Calculated properties

With LDA, we obtain for rutile IrO2 (+2.4% biaxial strain in the (001) plane) a density of states within about 0.2 eV of the Fermi energy of 0.502 states/eV per atom.
With LDA, we obtain for Heusler ScNi2Sn (space group Fm-3m) a density of states within about 0.2 eV of the Fermi energy of 0.608 states/eV per atom and an average band velocity magnitude at EF of 3.824 10⁵ m/s.
Calculations on PtCuAl2 (space group P4/mmm) with PBEsol yield a density of states within about 0.2 eV of the Fermi energy of 0.250 states/eV per atom, an average band velocity magnitude at EF of 10.19 10⁵ m/s, a modulus of rigidity (Hill average) of 49.30 GPa, an E_Hill of 134.7 GPa, a single-crystal elastic constant C11 of 258.1 GPa and a single-crystal elastic constant C12 of 86.29 GPa.
Calculations on Nb2CS MAX phase (space group P63/mmc, No. 194) with LDA (VWN) yield a density of states within about 0.2 eV of the Fermi energy of 0.419 states/eV per atom.
With PBEsol, we obtain for trigonal In3 Pt2 (space group P-3m1, No. 164) a density of states within about 0.2 eV of the Fermi energy of 0.225 states/eV per atom, a ħω_p (directional average) of 5.263 eV, an in-plane Drude plasma frequency of 5.733 eV, a c-axis unscreened plasma energy of 4.167 eV, an orientation-averaged ρλ product of 18.23 10⁻¹⁶ Ω m² and a basal-plane resistivity scaling figure of merit (ρ0λ) of 15.62 10⁻¹⁶ Ω m².
With WC, we obtain for hexagonal C1 N2 Nb2 W1 (space group P-6m2, No. 187) a density of states within about 0.2 eV of the Fermi energy of 0.268 states/eV per atom.
Calculations on rocksalt NbC (space group Fm-3m, No. 225) (+1.6% biaxial strain in the (001) plane) with r2SCAN yield a density of states within about 0.2 eV of the Fermi energy of 0.366 states/eV per atom, an average band velocity magnitude at EF of 8.221 10⁵ m/s, a ħω_p (directional average) of 7.526 eV, an in-plane Drude plasma frequency of 7.490 eV, a c-axis unscreened plasma energy of 7.596 eV and an orientation-averaged ρλ product of 7.254 10⁻¹⁶ Ω m².
With LDA, we obtain for hexagonal Ga2 Y1 (space group P6/mmm, No. 191) (-1.5% biaxial strain in the (11-20) plane) (remark: doubtful: the average over energy may be far from the value at the Fermi level itself, and can even change the other way) a density of states within about 0.2 eV of the Fermi energy of 0.417 states/eV per atom.